Simulation summary

[r2SCAN meta-GGA] rhombohedral Be₂Ti₃N₄ [R3̄m]: crystallographic density D_x = 4.74 g/cm3, energy above the convex hull of competing phases = 105 meV atom⁻¹, energy of cohesion = 6.06 eV atom⁻¹, Fermi-level density of states = 0.36 per eV per atom
[r²SCAN+rVV10] orthorhombic Ra₂₁Hg₁₄Sb₄ [Fmmm]: crystallographic density D_x = 8.29 g/cm3, energy above the convex hull of competing phases = 56 meV atom⁻¹, energy of cohesion = 2.08 eV atom⁻¹, Fermi-level density of states = 0.67 per eV per atom
[r2SCAN meta-GGA] NaCl-type ErSb: crystallographic density D_x = 8.31 g/cm3, energy above the convex hull of competing phases = -311 meV atom⁻¹, Fermi-level density of states = 0.11 per eV per atom
[r2SCAN meta-GGA] tetragonal Ba₄Sm₂Cu₅TaO₁₄ [P4/mbm]: crystallographic density D_x = 7.16 g/cm3, energy above the convex hull of competing phases = 0 meV atom⁻¹, Fermi-level density of states = 0.08 per eV per atom